DFT results

Q: What does r2SCAN give for P solute atom at an N lattice site near the I1 SF on (0001) of hexagonal gallium nitride (GaN) in P6$_3$mc, #186 (charge 0) (remark: not checked against measurements)?
A: The E$_{seg}$ at the site nearest the fault plane, negative for binding is -0.059 eV and the change in fault energy per 1% of sites, estimated for a dilute random solid solution is -1.3 mJ/m².

Q: What does PBEsol on r²SCAN geometries give for indium on a carbon site at a coherent twin boundary (CTB) on (111) in cubic carbon (C) in Fd-3m, #227 (charge 0, with its carrier, as in a heavily doped crystal) (remark: not checked against measurements)?
A: The E$_{seg}$ at the site nearest the fault plane, negative for binding is -0.488 eV.

Q: What does PBEsol on r²SCAN geometries give for titanium replacing copper at the intrinsic stacking fault on the (111) plane in cubic copper (Cu) in Fm-3m, #225 (remark: not checked against measurements)?
A: The E$_{seg}$ at the site nearest the fault plane, negative for binding is 0.002 eV and the minimum segregation energy among sites near the fault, negative if attractive is -0.020 eV.

Q: What does PBEsol on rescaled r²SCAN geometries (VASP) give for Si substituting for As at an extrinsic stacking fault (ESF) on (111) in cubic gallium arsenide (GaAs) in F-43m, #216 (charge -1) (remark: not checked against measurements; uncertain by about 0.005 eV from the potential step across the fault)?
A: The dopant segregation energy at the site closest to the fault plane, taken from the side of the polar fault with the lower dopant energy, negative values meaning segregation is favored is 0.009 eV and the dopant segregation energy at the most favorable site near the fault, taken from the side of the polar fault with the lower dopant energy, negative values meaning segregation is favored is 0.008 eV.

Task: estimate the PBEsol on r²SCAN geometries result for interstitial H at the coherent twin boundary on (112) in Nb in Im-3m (after sliding sideways from the ideal structure) (remark: not checked against measurements; the reference site may not be converged).
Answer: segregation energy at the lowest-energy site in the fault (negative = bound) 0.043 eV and minimum segregation energy among sites near the fault, negative if attractive 0.027 eV

Q: What does PBEsol on r²SCAN geometries give for interstitial Na atom at an intrinsic stacking fault (ISF) on (111) in cubic cadmium telluride (CdTe) in F-43m, #216 (charge +1) (remark: not checked against measurements)?
A: The minimum segregation energy over sites in the planar fault, for the side of the polar fault on which the defect has the lower energy, negative if bound to the fault is -0.159 eV.

Task: estimate the rev-vdW-DF2 result for Hf in place of one Ir atom 0.8 Å below the Si-terminated IrSi(011) surface (axes b < a < c) (remark: this method missed its lab check on pure metals; reference state: a whole plane shifted sideways, so it may depend on the slab's size).
Answer: segregation energy relative to the equivalent site 3.5 Å below the surface (negative if this site is favored) 0.16 eV

Task: estimate the RPBE on r²SCAN geometries result for phosphorus on a tantalum site at a coherent twin boundary (CTB) on (112) in cubic tantalum (Ta) in Im-3m, #229 (after sliding sideways from the ideal structure) (remark: not checked against measurements; the reference site may not be converged).
Answer: E$_{seg}$ at the site nearest the fault plane, negative for binding -0.263 eV and minimum segregation energy among sites near the fault, negative if attractive -0.402 eV